Calculated properties

orthorhombic Cs3 Fe2 S4 (Pnma) by r2SCAN+rVV10 shifted to the HSE06 gap → refractive index at long wavelengths 2.10, electronic permittivity 4.41, refractive index at 589 nm 2.24, birefringence at long wavelengths 0.205, birefringence at 589 nm 0.317, Abbe number 7.3
monoclinic Br4 Li1 Y1 (P2/m) by r2SCAN+rVV10 shifted to the HSE06 gap → refractive index at long wavelengths 1.86, electronic permittivity 3.47, refractive index at 589 nm 1.91, birefringence at long wavelengths 0.063, birefringence at 589 nm 0.072, Abbe number 29
tetragonal Li6 Mg1 O4 (P4$_{2}$/nmc) by r2SCAN shifted to the HSE06 gap → refractive index at long wavelengths 1.62, electronic permittivity 2.63, refractive index at 589 nm 1.64, birefringence at long wavelengths 0.007, birefringence at 589 nm 0.008, Abbe number 48
rhombohedral Au1 Br2 Cs1 (R-3m) by r2SCAN+rVV10 shifted to the HSE06 gap → refractive index at long wavelengths 1.59, electronic permittivity 2.53, refractive index at 589 nm 1.62, birefringence at long wavelengths 0.183, birefringence at 589 nm 0.201, Abbe number 31
rhombohedral In1 Mg2 Nb1 O6 (R3) by r2SCAN shifted to the HSE06 gap → refractive index at long wavelengths 2.00, electronic permittivity 3.98, refractive index at 589 nm 2.04, birefringence at long wavelengths 0.051, birefringence at 589 nm 0.056, Abbe number 31
monoclinic Np1 S6 Sr2 U1 (P2$_{1}$/c) by r2SCAN+rVV10 shifted to the HSE06 gap → refractive index at long wavelengths 2.43, electronic permittivity 5.89, refractive index at 589 nm 2.92, birefringence at long wavelengths 0.061, birefringence at 589 nm 0.217, onset of direct absorption at 1 per μm 2.12 eV
rhombohedral Pt3 S8 Te1 (R-3m) by r2SCAN+rVV10 shifted to the HSE06 gap → refractive index at long wavelengths 3.95, electronic permittivity 15.6, refractive index at 589 nm 3.97, birefringence at long wavelengths 0.798, birefringence at 589 nm 0.285, onset of direct absorption at 1 per μm 0.74 eV
triclinic Bi15 Ca1 O48 Ti12 (P1) by r2SCAN shifted to the HSE06 gap → refractive index at long wavelengths 2.50, electronic permittivity 6.24, refractive index at 589 nm 2.60, birefringence at long wavelengths 0.104, birefringence at 589 nm 0.093, onset of direct absorption at 1 per μm 1.02 eV
orthorhombic Ce1 I1 O2 Sr1 (Cmcm) by r2SCAN+U shifted to the HSE06 gap → refractive index at long wavelengths 1.94, electronic permittivity 3.76, refractive index at 589 nm 1.99, birefringence at long wavelengths 0.085, birefringence at 589 nm 0.094, onset of direct absorption at 1 per μm 3.01 eV
monoclinic Be1 H1 O5 Pu1 (C2/c) by r2SCAN shifted to the HSE06 gap → refractive index at long wavelengths 2.13, electronic permittivity 4.54, refractive index at 589 nm 2.26, birefringence at long wavelengths 0.337, birefringence at 589 nm 0.390, Abbe number 9.6
tetragonal Th$_{4}$CmO$_{10}$ (I4/mmm) by r2SCAN shifted to the HSE06 gap → refractive index at long wavelengths 2.22, electronic permittivity 4.91, refractive index at 589 nm 2.20, birefringence at long wavelengths 0.005, birefringence at 589 nm 0.069, onset of direct absorption at 1 per μm 1.70 eV
Lu(SeO3)Cl (Pnma) by r2SCAN shifted to the HSE06 gap → refractive index at long wavelengths 1.82, electronic permittivity 3.30, refractive index at 589 nm 1.85, birefringence at long wavelengths 0.091, birefringence at 589 nm 0.098, Abbe number 42
monoclinic O6 Rh2 Sn1 Tl2 (C2/m) by r2SCAN shifted to the HSE06 gap → refractive index at long wavelengths 2.55, electronic permittivity 6.51, refractive index at 589 nm 2.86, birefringence at long wavelengths 0.306, birefringence at 589 nm 0.499, onset of direct absorption at 1 per μm 2.16 eV
Ba6AsP3 (R3) by r2SCAN+rVV10 shifted to the HSE06 gap → refractive index at long wavelengths 2.61, electronic permittivity 6.82, refractive index at 589 nm 3.50, birefringence at long wavelengths 0.134, birefringence at 589 nm 0.827, onset of direct absorption at 1 per μm 1.70 eV
monoclinic C$_{5}$H$_{5}$ClN$_{2}$ (P2$_{1}$/c) by r2SCAN+rVV10 shifted to the HSE06 gap → refractive index at long wavelengths 1.80, electronic permittivity 3.26, refractive index at 589 nm 1.86, birefringence at long wavelengths 0.284, birefringence at 589 nm 0.329, Abbe number 18
hexagonal K3 O7 Si2 Y1 (P6$_{3}$/mmc) by r2SCAN shifted to the HSE06 gap → refractive index at long wavelengths 1.60, electronic permittivity 2.56, refractive index at 589 nm 1.62, birefringence at long wavelengths 0.004, birefringence at 589 nm 0.005, Abbe number 61